Calculated properties

Q: What does PBE0-D3(BJ) give for the gas-phase reaction [Al(NHMe)3]2 → 2 Al(NHMe)3 (remark: not checked against measurements)?
A: The dissociation enthalpy at 298 K is 227.2 kJ/mol and the reaction entropy at 298 K and 1 bar is 205 J/(mol K).

Q: What does PBEsol + Boltzmann transport give for NiAs-type NiBi (space group P63/mmc) (remark: the same calculation in r2SCAN missed its lab check)?
A: The phonon-limited resistivity at 673 K (along a) is 19.6 μΩ cm, the phonon-limited resistivity at 673 K (along c) is 28.2 μΩ cm and the phonon-limited resistivity at 673 K (averaged over directions) is 21.9 μΩ cm.